DFT results

[r2SCAN+U] α-CrPO4 (remark: without LO-TO splitting): highest Γ-point phonon frequency = 1191 1/cm
[r2SCAN + SOC] La2GeI2 (R-3m), negative charge carriers (e⁻) (remark: The undoped crystal's own electrons and holes change the coefficient by 10 μV/K or more up to 10¹⁹ per cm³ at 600 K and up to 10²⁰ at 900 K, and the second set's often at heavier doping and lower temperature too. Those values hang on the gap, and on giving electrons and holes the same relaxation time. r2SCAN usually makes a gap too narrow. HSE06 gives these bands a gap of 0.60 eV): Seebeck coefficient at room temperature and a carrier concentration of 1e+18 cm⁻³ = -589 uV/K, Seebeck coefficient at room temperature and a carrier concentration of 1e+19 cm⁻³ = -390 uV/K, Seebeck coefficient at room temperature and a carrier concentration of 1e+20 cm⁻³ = -194 uV/K, Seebeck coefficient at room temperature and a carrier concentration of 1e+21 cm⁻³ = -36 uV/K